Q: What does HISS give for monoclinic Hf4CoSe8 [C2/m, no. 12]?
A: The theoretical band gap is 0.0 eV.

Q: What does rVV10 give for ferrocene (C10H10Fe) [P21/c, no. 14] (at 2 GPa)?
A: The theoretical band gap is 2.5 eV.

Task: estimate the PBEsol+DMFT result for Zr3TiO8 [I-42m] (-0.8% biaxial strain in the (001) plane).
Answer: maximum dynamically screened moment of a d shell in the paramagnetic state 0.000 μ_B and maximum instantaneous local moment of a d shell 1.187 μ_B

Task: estimate the DFT (PBEsol) result for rhombohedral KRhF6 [R-3, no. 148] (-1% biaxial strain parallel to (10-10)).
Answer: magnetic moment 0.2 Bohr magnetons per atom

Task: estimate the r2SCAN+D3(BJ) result for trigonal H8TiN2F6 [P-3m1, no. 164].
Answer: E_form -1.8 eV/atom

Q: What does DFT (LDA) give for orthorhombic UIrSi [Pnma, no. 62] (+1.5% biaxial strain parallel to (001))?
A: The magnetic moment is 0.3 Bohr magnetons per atom.

Task: estimate the DFT (PBEsol) result for orthorhombic Zr10Cu4InGa [Cmmm, no. 65].
Answer: DOS near E_F (about ±0.4 eV) 0.857 states/eV per atom

Task: estimate the r2SCAN+rVV10 result for orthorhombic NbCu2CoAl2 [Pmma, no. 51] (-1% [010] uniaxial strain).
Answer: volume per atom 13 Å^3/atom